* an intermediate of the gas-phase protolysis Pt(OH)F5 + H2O → Pt(OH)2F4 + HF, triplet, whose only reacting bonds are the old Pt-F and the new H-F: ωB97X-D3(BJ) H-F internuclear distance for the bond formed in going from reactants to products 0.96 Å, Mayer bond index of the H-F bond that the reaction creates 0.86
* TS of the protolysis Ru(NH₂)₂F₃(g) + NH₃(g) → Ru(NH₂)₃F₂(g) + HF(g), doublet path: ωB97X-D3(BJ) interatomic distance R(H-F) of the incipient bond 1.10 Å, H–F Mayer bond order (forming bond) 0.56
* the reactant complex of the gas-phase protolysis Zr(OH)2F2 + H2O → Zr(OH)3F + HF, singlet: ωB97X-D3(BJ) H-F internuclear distance for the bond formed in going from reactants to products 2.49 Å, Mayer bond index of the H-F bond that the reaction creates 0.00
* product complex for the gas-phase protonolysis reaction ReF₆ + H₂O₂ → Re(OOH)F₅ + HF, doublet: ωB97X-D3(BJ) H-F internuclear distance for the bond formed in going from reactants to products 0.95 Å, Mayer bond index of the H-F bond that the reaction creates 0.88
* the transition state of the gas-phase protolysis ZrF4 + HBr → ZrBrF3 + HF, singlet path: ωB97X-D3(BJ) interatomic distance R(H-F) of the incipient bond 1.25 Å, H–F Mayer bond order (forming bond) 0.33
* transition structure for gas-phase silyl-group transfer between WOF₄ and SiH₂Cl₂ to form WO(SiHCl₂)F₃ and HF, singlet path: ωB97X-V interatomic distance R(H-F) of the incipient bond 1.20 Å, H–F Mayer bond order (forming bond) 0.38
* TS of the protolysis Ta(OH)₂F₃(g) + H₂O(g) → Ta(OH)₃F₂(g) + HF(g), singlet path: ωB97X-D3(BJ) interatomic distance R(H-F) of the incipient bond 0.94 Å, H–F Mayer bond order (forming bond) 0.92
* the transition state of the gas-phase protolysis ReF6 + CH3CH(CH3)OH → Re(CH3CH(CH3)O)F5 + HF, doublet path: ωB97X-D3(BJ) interatomic distance R(H-F) of the incipient bond 1.07 Å, H–F Mayer bond order (forming bond) 0.60
* gas-phase adduct of Al(NH₂)F₂ with NH₃ preceding protonolysis to Al(NH₂)₂F and HF, singlet: ωB97X-D3(BJ) H-F internuclear distance for the bond formed in going from reactants to products 2.68 Å, Mayer bond index of the H-F bond that the reaction creates 0.00
* the reactant complex of the gas-phase protolysis TaH3F2 + H2 → TaH4F + HF, singlet: ωB97X-D3(BJ) H-F internuclear distance for the bond formed in going from reactants to products 2.65 Å, Mayer bond index of the H-F bond that the reaction creates 0.00